Simulation summary

formula & space group & case & functional & remark & result \\
\hline
unimolecular decomposition of C$_{6}$F$_{6}$(g) to C$_{6}$F$_{5}$(g) and F(g) & - & parent molecule: hexafluorobenzene & PBE0-D3(BJ)//ωB97X-D3(BJ) & not checked against measurements & bond dissociation energy at 0 K 5.16 eV \\
yttrium monosilicide & #63 & stoichiometric crystal & PBEsol + transition-state theory with r²SCAN vibrations & the same calculation in r2SCAN missed its lab check on diffusion in compounds; a lower path may exist & Arrhenius activation energy at 300 °C of the net-transport (not tracer) diffusivity of whole formula units (along b) 4.93 eV; log10 of the net-transport (not tracer) diffusivity of whole formula units in cm²/s at 100 °C (along b) -66.0; log10 of the net-transport (not tracer) diffusivity of whole formula units in cm²/s at 300 °C (along b) -42.7; log10 of the net-transport (not tracer) diffusivity of whole formula units in cm²/s at 400 °C (along b) -36.3 \\
substrate-free Hf$_{0.5}$Zr$_{0.5}$O$_{2}$ film 8 cation layers thick, cut parallel to the (110) plane of the tetragonal P42/nmc crystal & - & indexed on a 3.6 × 3.6 × 5.2 Å cell, Hf and Zr in alternate planes, with 2 × (O replaced by 2 F) on each face per 26 Å² cell & LDA on r²SCAN+rVV10 geometries & not checked against measurements; it may have no barrier to the lower form; only metastable & surface energy (mean of both faces, relative to the crystal and free HF and H2O at 0 K) -1.4 J/m2; energy relative to the bulk monoclinic (P21/c) phase and free HF and H2O at 0 K -211.4 meV per cation; energy change from the bare film (per O replaced by 2 F, taking up HF and giving off H2O, negative if favorable) -2.888 eV; magnitude of the difference between its faces' vacuum levels 0.07 eV \\
glassy Zn$_{2}$SiO$_{4}$ & - & reaction Si-O + H2O → Si-OH + H-O of one molecule with one Si-O bond, at one 1.65 Å bond picked as typical, with the attacked Si bonded to 4 O, and the leaving O to 1 Si and 2 Zn at angles of 117° and 134° to the bond & transition-state theory on r²SCAN+rVV10 & not checked against measurements; a learned potential made the glass; other bonds change too; the search is unsure in glasses with a metal; the highest of 2 saddles; rough, as the saddle's unstable mode wasn't resolved; no tunnelling or back reaction & log10 of the rate per bond in s⁻¹ (in equilibrium with the gas at 1 bar, 400 °C) -7.2; log10 of the rate per bond in s⁻¹ (in equilibrium with the gas at 1 bar, 900 °C) -2.1 \\
otherwise hydrogen-covered silicon (110) surface & - & reaction SiH3Cl(g) → SiH3* + Cl* (dissociative adsorption) at two top atoms that surface each other across a trough (bare Si and bare Si), 1.25 nm² cell & RPBE//r²SCAN+rVV10 & r2SCAN+rVV10 missed its lab check on barriers & activation barrier (from the adsorbed state) 0.59 eV; transition-state energy (relative to the separated reactants) 0.74 eV; reverse barrier 2.37 eV; overall barrier (largest rise from any state to a later one) 0.74 eV \\
Hf$_{0.5}$Zr$_{0.5}$O$_{2}$ (polar orthorhombic Pca2₁) doped with Sr on 3.12% of the cation sublattice and charge-balanced by vacancies on 1.56% of O sites & - & stress-free, one quasi-random Zr16Hf15SrO63 cell & LDA & not checked against measurements & mean optical permittivity 5.27 \\
amorphous In-Ga-Zn oxide (In:Ga:Zn = 4:2:3) & - & In atom (neighbours O at 2.10, 2.19, 2.28, 2.32 and 2.42 Å; H at 1.77 Å; nearest metal Ga at 3.10 Å; 1.77 Å from the defect) at interstitial H (charge -1; as H on metal; nearest metals In at 1.8 Å, In at 2.2 Å, Zn at 2.4 Å, In at 2.5 Å and In at 3.1 Å) & LAK on r²SCAN geometries & such values missed their lab check, which had only other elements; a learned potential made the glass; usually not the lowest form at this charge & quadrupole coupling C_Q of ¹¹⁵In -389 MHz; field-gradient asymmetry η 0.26 \\
clean (110) facet of Mo & - & reaction C6H13* + H2 → C6H14 + H* at a full inhibitor layer of hexanethiol (bound by HexSH → C6H13* + S* + ½ H2; 2.6 per nm²), 1.54 nm² cell & rev-vdW-DF2//r²SCAN+rVV10 & r2SCAN+rVV10 missed its lab check on layers' densities and losses & activation barrier (from the adsorbed state) 0.25 eV; transition-state energy (relative to the separated reactants) 0.16 eV; largest barrier from a minimum on the path itself 1.02 eV; reaction energy (from the separated reactants to the adsorbed products) -0.74 eV; reaction energy (from the separated reactants to the separated products) -0.13 eV; desorption energy of the gaseous product 0.61 eV \\
polar orthorhombic (Pca21) ZrO2 with Ba on 3.12% of the cation sites and compensating vacancies on 1.56% of the O sites & - & (001) film at -2% biaxial strain, one quasi-random Zr31BaO63 cell, uniform polarization reversal with the polar and spacer layers swapping roles & LDA & not checked against measurements & switching barrier 57.9 meV per formula unit; energy of the reversed state relative to the start, with the dopants left in place 37.4 meV per formula unit; spontaneous polarization (half the charge switched along c) 56.7 μC/cm² \\
single Ti atom on unsupported graphene with a 5-7-7-5 Stone-Wales defect & - & - & rev-vdW-DF2 on r²SCAN+rVV10 geometries & the same calculation in r2SCAN+rVV10 missed its lab check & binding energy (at its deepest site, against the free atom, positive if bound) 3.31 eV; energy relative to the free atom (at the transition state for passing through) -0.08 eV; energy relative to an adatom on the pristine sheet (at its deepest site) -1.55 eV; energy relative to an adatom on the pristine sheet (at the transition state for passing through) 1.69 eV \\
amorphous In-Ga-Zn oxide (In:Ga:Zn = 1:3:6) & - & Zn atom (bonded to 4 O; 3.94 Å from the defect) at interstitial H (charge +1; as a hydroxyl; nearest metals Zn at 2.4 Å, Zn at 2.5 Å, Zn at 2.5 Å, Zn at 2.6 Å and Ga at 2.8 Å) & LAK on r²SCAN geometries & such values missed their lab check; a learned potential made the glass & quadrupole coupling C_Q of ⁶⁷Zn 15.1 MHz \\
Hf$_{0.5}$Zr$_{0.5}$O$_{2}$:Sc,F (antipolar Pbca, Sc = 6.25% of cations, F = 3.12% of anions) & - & stress-free, one quasi-random Hf15Zr15Sc2O62F2 cell & r²SCAN & not checked against measurements & energy relative to the polar Pca21 phase -11.9 meV per formula unit \\
Hf(OMe)4 adsorbed on bare Cu(111) & - & coverage 1.14 per nm², intact & vdW-DF2 & the same calculation in r2SCAN+rVV10 missed its lab check; counts from the monomer, though the vapour can be largely dimers & adsorption energy (negative if bound) -0.52 eV \\
clean (0001) facet of Ru & - & HfI4 adsorbed on a full inhibitor layer of aniline (bound by aniline → C6H6N* + ½ H2; 1.9 per nm²), less one molecule per cell,, 1.57 nm² cell & transition-state theory on r²SCAN+rVV10 & not checked against measurements; with estimated vibrations & Arrhenius activation energy of molecular desorption (250 °C) 5.20 eV; log10 of the prefactor of molecular desorption in s⁻¹ (250 °C) 18.5; log10 of the rate constant of molecular desorption in s⁻¹ (150 °C) -43.4; log10 of the rate constant of molecular desorption in s⁻¹ (250 °C) -31.6; log10 of the rate constant of molecular desorption in s⁻¹ (350 °C) -23.5 \\
IrAl(001)/KNbO$_{3}$(001)/IrAl(001) capacitor (P4mm film, Ir-terminated electrodes) under short-circuit boundary conditions & - & 17 cation planes thick, ending in KO, CsCl-type IrAl strained to fit the film, abrupt single-domain model & HSE06 band edges on the r²SCAN+rVV10 line-up & this method missed its lab check; the electrode is strained by up to 6.1%; sensitive to the k-mesh; carriers spilled into the film in r2SCAN+rVV10, so barriers and fields reflect a pinned band edge, not the interface & electron barrier (interface that the polarization points away from) 0.73 eV; electron barrier (interface that the polarization points toward) -0.07 eV; hole barrier (interface that the polarization points away from) 2.18 eV; hole barrier (interface that the polarization points toward) 2.98 eV \\
acid dissociation [MoOCl(OH)$_{2}$(H$_{2}$O)$_{2}$] ⇌ [MoOCl(OH)$_{3}$(H$_{2}$O)]⁻ + H⁺ in water & - & - & PBE0-D3(BJ)/SMD//B3LYP-D4 with 12 explicit outer waters & the same calculation in ωB97M-V/SMD missed its lab check; the method's mean absolute error on like measurements is 2.2 log units & pKa at 25 °C 3.4 \\
amorphous In-Zn oxide (In:Zn = 1:1) & - & O atom (neighbours Zn at 1.92 Å (which has 4 O), In at 2.15 Å (6 O), In at 2.18 Å (6 O), In at 2.26 Å (6 O)), defect-free, quenched sample 4, 1 eV broadening, energy scale calibrated to ZnO's measured peak & LAK with a full core hole on r²SCAN geometries & not checked against measurements; a learned potential made the glass & peak cross-section of the O K-edge absorption (1st of 4 peaks) 0.98 Mb; peak cross-section of the O K-edge absorption (2nd of 4 peaks) 0.63 Mb; peak cross-section of the O K-edge absorption (3rd of 4 peaks) 0.59 Mb; peak cross-section of the O K-edge absorption (4th of 4 peaks) 0.39 Mb \\
non-crystalline Si$_{3}$N$_{4}$ with 4.3 surface NH$_{2}$ and 4.3 surface NH per square nanometer & - & reaction N-H* + Ru(EtCp)2 → N-Ru(EtCp)* + EtCpH (Ru(EtCp)2 = bis(ethylcyclopentadienyl)ruthenium) at a full inhibitor layer of dichlorodimethylsilane (bound by SiMe2Cl2 + H* → SiC2H6Cl* + HCl; 2.6 per nm²), 1.16 nm² cell & rev-vdW-DF2//r²SCAN+rVV10 & not checked against measurements; its edge-sharing tetrahedra may be unusually reactive; one patch of a glass that a learned potential made; the slab has a lower form & reaction energy (from the separated reactants to the adsorbed products) 3.12 eV \\
α-cristobalite SiO2(101) with 4.9 single silanols per nm² & - & O atom (in C9H17HfN2O3; bonded to 2 O) of the adsorbed product of the step O-Hf(C5H5)(NMe2)2* + O3 → O-Hf(NMe2)2(C5H5O3)* (earlier: HfCp(NMe2)3 binds at O-H and loses NMe2 as HNMe2), coverage 0.61 per nm² & r²SCAN ΔSCF on r²SCAN+rVV10 geometries & its lab check passed, but had no case like this; the product may have lower forms & initial-state part of the O 1s shift (relative to the substrate's own line) 2.72 eV \\
Ta at the Σ5 (210)[001] symmetric tilt grain boundary in fcc Ir & - & substituting for Ir, 3.03 solute atoms per nm² & LAK + Landauer transport & the same calculation in r2SCAN missed its lab check on pure metals' clean boundaries; may not be converged & specific resistance added to the clean boundary's 0.227 fΩ m²; specific resistance 0.712 fΩ m²; mean electron reflection probability 59.0 %; Landauer conductance per area 0.8281 ×10¹⁵ S/m² \\
hydroxylated (0001) surface of α-Al$_{2}$O$_{3}$ with a bridging OH density of 15.3 nm⁻² & - & C atom (in C8H8O2Ru; bonded to O and Ru; one of 2 alike) of the adsorbed product of the step Ru(chd)(CO)3 → Ru(chd)(CO)2* + CO (chd = 1,3-cyclohexadiene), coverage 0.73 per nm² & PBEsol ΔSCF on r²SCAN+rVV10 geometries & not checked against measurements; the product may have lower forms & core-level C 1s binding-energy shift (relative to C bonded to O and Ru in gaseous Ru(chd)(CO)3) -1.96 eV \\
Se-substituted InAs (F-43m, 3.12% Se occupancy on the As site, 5.6×10²⁰ cm⁻³) & - & periodic array of neutral dopants, at the undoped r2SCAN+rVV10 lattice, no spin-orbit coupling & LAK on r²SCAN geometries & not checked against measurements; the sampled k-points may miss some valleys & Fermi level above the conduction band edge 1.190 eV \\
(2×1)-reconstructed Si$_{0.5}$Ge$_{0.5}$(100) surface with each dimer atom capped by a single H & - & band of the Si-H stretch of SiH bonded to Ge and two Si (mixed with the Si-H stretch of SiH bonded to two Ge and Si; one mode per cell), 1.2 nm² cell & rev-vdW-DF2 & not checked against measurements; one random arrangement of the alloy & infrared intensity (per cell, field normal to the surface) 3.6 km/mol \\
ZnO (P63mc) with Ga on 2.08% of the Zn sites (8.8×10²⁰ cm⁻³) & - & periodic array of neutral dopants, at the undoped r2SCAN lattice, no spin-orbit coupling & LAK on r²SCAN geometries & the same calculation in HSE06 missed its lab check & optical effective mass along c (undoped host with as many electrons in rigid bands) 0.427 m_e; optical effective mass perpendicular to c (undoped host with as many electrons in rigid bands) 0.443 m_e \\
wurtzite AlN with Mg on 25% of the cation sites and Zr on 25% of the cation sites & - & stress-free, one quasi-random Al24Mg12Zr12N48 cell, single domain & LDA & not checked against measurements & elastic constant C11 265 GPa; elastic constant C12 146 GPa; elastic constant C13 134 GPa; elastic constant C33 148 GPa; elastic constant C44 96 GPa \\
gaseous WCl2(OH) & - & name: dichloro(hydroxo)tungsten & r²SCAN-D4//ωB97X-D3(BJ) & the doublet is spin-contaminated, so the true gap may differ much & electronic energy of the doublet relative to the quartet 0.33 eV \\
half-cell reaction [SbCl$_{2}$(OH)$_{4}$]⁻ + 2 H⁺ + 2 e⁻ ⇌ [SbCl$_{2}$(OH)$_{2}$]⁻ + 2 H$_{2}$O (aqueous) & - & - & LC-ωPBE-D3(BJ)/SMD//B3LYP-D4 with no outer waters & the same calculation in ωB97M-V/SMD missed its lab check; the method's mean absolute error on like measurements is 0.44 V & standard reduction potential vs SHE 0.67 V \\
silicon carbide & #186 & Si-site V at the Si-core 30° partial (Shockley type, basal plane), 4H polytype, Burgers vector 1/3⟨1-100⟩, line along ⟨11-20⟩, glide plane (0001), core structure: glide set, with its core atoms paired along the line, one defect per 12.3 Å of line & r²SCAN & this method missed its lab check in Si & binding energy to the dislocation (positive if they attract, Fermi level 0.44 eV above the valence band) 0.48 eV; binding energy to the dislocation (positive if they attract, Fermi level 2.44 eV above the valence band) 0.71 eV \\
amorphous HfO$_{2}$ surface with an OH density of 6.7 nm⁻² & - & reaction O-H* + Hf(NMe2)4 → O-Hf(NMe2)3* + HNMe2 (Hf(NMe2)4 = tetrakis(dimethylamido)hafnium) at a full inhibitor layer of trimethoxy(propyl)silane (bound by Si(nPr)(OMe)3 + H* → SiC5H13O2* + CH4O; 2.5 per nm²), less one molecule per cell,, 1.19 nm² cell & ωB97M-V//r²SCAN+rVV10 & not checked against measurements; one patch of a glass that a learned potential made; the top may be a constrained point on the way into the layer & transition-state energy (relative to the separated reactants) -0.47 eV; shift of the transition-state energy by the inhibitor (inhibited less uninhibited surface, each at its best site) 1.65 eV \\
wurtzite Al$_{0.75}$Sc$_{0.25}$N doped with Zr (18.8% of cation sites), charge-compensated by cation vacancies (6.25% of cation sites) & - & stress-free, one quasi-random Al24Sc12Zr9N48 cell, single domain & r²SCAN & not checked against measurements & piezoelectric constant e33 3.82 C/m²; piezoelectric constant e31 -0.73 C/m²; piezoelectric constant e15 -0.07 C/m²; piezoelectric constant e31,f of a clamped film -3.98 C/m² \\
reaction Al(MeCp)I* → AlI* + (MeCp)* on Al/Sc-terminated Al3Sc(111) & - & - & harmonic transition-state theory on RPBE//rev-vdW-DF2 & an adsorbate has partly split & log10 of the forward rate constant in s⁻¹ (200 °C) 8.4; log10 of the forward rate constant in s⁻¹ (300 °C) 9.0; log10 of the forward rate constant in s⁻¹ (400 °C) 9.5 \\
InGaZnO$_{4}$ (amorphous, low density, 5.53 g/cm³) & - & O atom (bonded to 1 In, 1 Ga and 1 Zn; 3.60 Å from the defect) at an O vacancy holding two H (charge +2; as one H on metal and a hydroxyl; the missing O was bonded to 1 Ga and 2 Zn; nearest metals Ga at 2.1 Å, Zn at 2.2 Å, Zn at 2.5 Å, Zn at 3.3 Å and Ga at 3.9 Å) & r²SCAN & such values missed their lab check; a learned potential made the glass & quadrupole coupling C_Q of ¹⁷O 5.59 MHz; field-gradient asymmetry η 0.47 \\